{"formula": "Cu4InSn", "sg": "F-43m, no. 216", "xc": "DFT (r2SCAN)", "mass density [g/cm³]": 9.02, "atomisation energy per atom [eV atom⁻¹]": 3.50, "DOS at EF [per eV per atom]": 0.222}
{"formula": "Fe3Co3Ni2", "sg": "P4mm, no. 99", "xc": "DFT (r2SCAN)", "ΔHf [eV atom⁻¹]": -0.12}
{"formula": "ThRuP8", "sg": "P-31c", "xc": "DFT (r2SCAN)", "volume per atom [Å³/atom]": 18.6}
{"formula": "Sr4LaPt2", "sg": "C2/c", "case": "(100) surface", "xc": "DFT (r2SCAN)", "electron work function [eV]": 2.50}
{"formula": "LaAuBi2", "sg": "P4/nmm, no. 129", "xc": "optB86b-vdW", "mass density [g/cm³]": 11.33, "energy relative to competing phases [meV atom⁻¹]": 28, "DOS at EF [per eV per atom]": 0.34}
{"formula": "YGaSe3", "sg": "R3m, no. 160", "xc": "r2SCAN+rVV10", "ΔHf [eV atom⁻¹]": -1.38}
{"formula": "BaSnSb2", "sg": "I-42d, no. 122", "case": "temperature: 300, bands: hse06", "xc": "Boltzmann transport with scattering in proportion to the density of states (r2SCAN's bands fitted to HSE06's, with spin-orbit coupling)", "thermoelectric power of the undoped compound at 300 K, with relaxation time inversely proportional to the density of states [μV/K]": 70}
{"formula": "NaAlSn5", "sg": "P1, no. 1", "case": "temperature: 900, bands: hse06, carriers: electrons, doping: 19", "xc": "phonons at Γ and the response to a field (r2SCAN+rVV10)", "DC dielectric constant specified in the AMSET settings": 19.6, "effective polar phonon frequency in energy units [meV]": 10}